First-principles data

GaN(10-10) terminated with one F per top Ga and one H per top N, after adsorption of 4.1 HF per nm², cell area 0.99 nm² / r2SCAN+rVV10 (remark: a rebuilt layer, which a real surface needn't reach; from a provisional projection) / ⟨ICOHP⟩ of H–N bonds, added H bound to 1 N: -9.31 eV / mean BO(H–N) by ICOBI, added H bonded to 1 N: 0.83
AlSb, Cu_Al / r2SCAN+rVV10 with HSE06 band edges (remark: this method missed its lab check on levels) / 0–0 transition energy for electron capture starting from charge state -1: 0.91 eV / structural relaxation energy after a defect of charge -1 captures an electron: 0.10 eV / photoluminescence linewidth at 300 K for recombination of a conduction-band electron with the defect in charge state -1: 0.17 eV
amorphous In-Zn mixed oxide with a molar In-to-Zn ratio of 2:1, In atom (bonded to 6 O at 2.12 to 2.40 Å), defect-free, melt-quenched sample 4 / HSE06 on r2SCAN geometries (remark: such values missed their lab check, which had only other elements; a learned potential made the glass) / quadrupole coupling constant C_Q of ¹¹⁵In: -238 MHz
gas-phase dissociative electron attachment e⁻ + Y(OH)(OEt)2 → Y(OEt)2⁻ + OH / B2GP-PLYP-D3(BJ)//ωB97X-D3(BJ) (remark: not checked against measurements) / 0 K thermochemical threshold energy: 4.46 eV
4H-SiC, (Mg_Si + Mg_Si) complex, 4H polytype, charge +1, spin 5/2, on the hexagonal site of Si and the quasi-cubic site of Si, about Cs symmetry, nucleus: Si with 4 C at 1.84 to 1.88 Å, 3.89 Å from the atom with the most spin, mean of 2 alike / HSE06 hybrid DFT / atomic spin population (Voronoi partitioning): 0.008 electrons / PAW-sphere s spin population of the atom: -0.006 electrons / PAW-sphere p spin population of the atom: -0.008 electrons / d contribution to the site's PAW-sphere spin magnetisation: 0.018 electrons
amorphous In-Ga mixed oxide with a molar In-to-Ga ratio of 3:1, 108 O atoms, defect-free, melt-quenched sample 8 / r2SCAN meta-GGA (remark: such values missed their lab check; a learned potential made the glass) / ¹⁷O C_Q magnitude averaged over all sites: 3.34 MHz / average magnitude of C_Q(¹⁷O) for the 44 O atoms bonded to 3 metals: 4.68 MHz / average magnitude of C_Q(¹⁷O) for the 63 O atoms bonded to 4 metals: 2.36 MHz
HfO2 in Pca2_1, (La_Hf + F_O) complex, charge +1, spin 1/2, on the O site with 3 Hf at a mean 2.10 Å, about C1 symmetry, nucleus: O with 1 O at 2.07 Å, 2 Hf at 2.09 to 2.10 Å and 1 La at 2.31 Å, with the most spin / r2SCAN on HSE06 geometries (remark: a lower, rearranged state exists; the electron may be partly the host's own; in a test radical the isotropic part was over 25% off the all-electron value) / a_iso(¹⁷O): -82.1 MHz / uniaxial hyperfine constant b of the oxygen-17 nucleus (A∥ = a + 2b): -80.2 MHz
an O vacancy near the interface of amorphous HfO2 on monolayer MoS2, 1.6 Å into the amorphous HfO2 from interface 2, at a site bonded to 3 Hf / r2SCAN+rVV10 (remark: one site in one model; shallow levels aren't counted; the defect moves or rebonds away from this site; a lower structure may be missing) / energetically favoured defect charge q throughout the energy gap of single-layer MoS2: 2 e
amorphous In-Ga mixed oxide with a molar In-to-Ga ratio of 2:1, In atom (with a share of the trapped electrons; neighbours O at 2.17, 2.21, 2.23, 2.34 and 2.37 Å; nearest metal Ga at 3.08 Å; 1.86 Å from the defect) at an O vacancy (charge 0; the missing O was bonded to 2 In and 1 Ga; nearest metals Ga at 1.5 Å, In at 1.9 Å, In at 2.4 Å, In at 3.2 Å and Ga at 3.3 Å) / r2SCAN ΔSCF (remark: not checked against measurements; a learned potential made the glass) / In 3d XPS binding energy shift vs. the mean over In atoms in the defect-free film: -0.47 eV
Si(100)-(2×1), with one H on each dimer atom, after adding 5.1 HCl per nm², one impact of a neutral 25 eV Ar atom, incident along the normal, aimed at a point 0.1 Å from the highest Si atom, on a line that passes 1.65 Å from Cl 1.1 Å above the top and 0.10 Å from Si at the top, slab at 0 K, depths below the host's highest atom, negative above it / r2SCAN molecular dynamics (remark: one trajectory, not a mean) / distance from the impinging particle to its closest neighbor after 45.7 fs of simulation time: 2.23 Å / distance from the impinging particle to its closest neighbor after 69.9 fs of simulation time: 2.94 Å / distance from the impinging particle to its closest neighbor after 92.1 fs of simulation time: 3.71 Å
(111) face of bare rhodium, ordered monolayer of the phosphonic acid C8H19O3P (R-PO(OH)2 → RPO3* + H2, R = octyl), grafting density 3.22 molecules/nm², 1 per simulation cell / rev-vdW-DF2 (remark: this kind of calculation missed its lab check) / molecular layer thickness, taken as the vertical distance from the uncoated surface's top atom to the layer's top atom, H not counted: 9.5 Å
gas-phase e⁻ + ScCl3(C5H5N) → ScCl3 + [C5H5N]⁺ + 2 e⁻, py: pyridine / r2SCAN-D4//ωB97X-D3(BJ) (remark: not checked against measurements) / 0 K thermochemical threshold energy: 10.53 eV